Calculated properties

Q: What does r²SCAN give for Rb2SnO2 (P212121)?
A: The maximum longitudinal piezoelectric coefficient e33* is 0.08 C/m2, the maximum longitudinal piezoelectric strain coefficient is 3.5 pC/N, the maximum shear piezoelectric coefficient d is 9.3 pC/N, the hydrostatic d coefficient magnitude is 0.0 pC/N, the effective g33 along the optimum direction is 46.3 mV m/N and the (k_t²)_max is 0.2 %.

Q: What does r²SCAN+U give for 6H-Ba₃FeRu₂O₉ (at 300 K)?
A: The median heat-carrier MFP is 27 nm, the median vg (heat carriers) is 2.7 km s⁻¹ and the κ-weighted median phonon relaxation time is 9.1 ps.

Q: What does r²SCAN with spin–orbit coupling give for hole transport in RhV₃O₉ (C2/c) (remark: The undoped crystal's own electrons and holes change the coefficient by 10 μV/K or more up to 10¹⁹ per cm³ at 900 K, and the second set's often at heavier doping and lower temperature too. Those values, of which some even have their sign reversed, hang on the gap, and on giving electrons and holes the same relaxation time. r2SCAN usually makes a gap too narrow. HSE06 gives these bands a gap of 2.19 eV)?
A: The maximum S²σ/τ at 300 K is 10 ×10¹⁰ W/(m K² s), the maximum S²σ/τ at 600 K is 11 ×10¹⁰ W/(m K² s) and the maximum S²σ/τ at 900 K is 10 ×10¹⁰ W/(m K² s).

Task: estimate the r²SCAN result for LaAuO₃ (Pbcm) (at 300 K).
Answer: lattice thermal conductivity along the a axis 6.5 W/mK, κ_lat (b axis) 6.8 W/mK and κL,c 12 W/mK